Computed values

NaCaWReO$_{8}$ in I-4, tetragonal
functional: DFT (r2SCAN)
formation energy from the elements: -2.40 eV/atom

Ni$_{2}$AlSi$_{3}$ in R3m, rhombohedral
functional: DFT (r2SCAN)
formation energy from the elements: -0.47 eV/atom

ZnRh$_{2}$Se$_{4}$ in Fd-3m, cubic
functional: r2SCAN+rVV10
formation energy from the elements: -0.59 eV/atom

Mg15Ni14O32 in R32
functional: r2SCAN+U
formation energy from the elements: -2.05 eV/atom

PdB$_{5}$P$_{7}$O$_{26}$ in P2, monoclinic
functional: DFT (r2SCAN)
formation energy from the elements: -2.29 eV/atom

Ca$_{6}$CBi$_{2}$O in Fm-3m, cubic
functional: DFT (r2SCAN)
formation energy from the elements: -1.24 eV/atom

AlAs in P42/mnm
functional: r2SCAN+rVV10
formation energy from the elements: -0.53 eV/atom
experimental value: AlAs (F-43m): formation enthalpy -27.8 kcal/mol (298 K)

SrNi$_{6}$Al$_{6}$TiO$_{18}$ in R-3, rhombohedral
functional: r2SCAN+U
formation energy from the elements: -2.53 eV/atom